At the r2SCAN+SOC level, ZnAl<sub>4</sub>P<sub>4</sub>S (space group R3m, no. 160) shows a mean electron mass of 0.35 m_e.
According to r2SCAN+D3(BJ)-ATM, Y<sub>2</sub>ScAlO<sub>6</sub> (space group C2/m, no. 12) has a mean electron mass of 0.98 m_e.
At the r2SCAN level, KBrF2 (space group P63/mmc) shows a mean electron mass of 1.09 m_e.
At the LDA level, CdBe<sub>2</sub>S<sub>2</sub>Se (space group C222, no. 21) shows a mean electron mass of 0.31 m_e.
According to HSE06, CaAl<sub>2</sub>Ge<sub>2</sub>O<sub>8</sub> (space group P-3, no. 147) has a mean electron mass of 0.44 m_e.
According to rVV10, W<sub>2</sub>Mo<sub>2</sub>S<sub>7</sub>Se (space group P3m1, no. 156) has a mean electron mass of 0.70 m_e.
According to MS0, Fr<sub>4</sub>AgBr<sub>3</sub> (space group Cmmm, no. 65) has a mean electron mass of 0.54 m_e.
According to PBEsol, Ag<sub>2</sub>Al<sub>2</sub>S<sub>3</sub>Te (space group C2, no. 5) has a mean electron mass of 0.19 m_e.
According to r2SCAN+SOC, Ba4SrN2S2 (space group C2/m) has a mean electron mass of 0.36 m_e.
According to LDA, ordered Cd<sub>0.6</sub>Zn<sub>0.4</sub>Te (space group I-4m2, no. 119) has a mean electron mass of 0.05 m_e.
At the LDA level, LaPbO2Br (space group I4mm) shows a mean electron mass of 0.42 m_e.
At the TASK level, Na<sub>2</sub>ZnSnSeS<sub>3</sub> (space group Cm, no. 8) shows a mean electron mass of 0.41 m_e.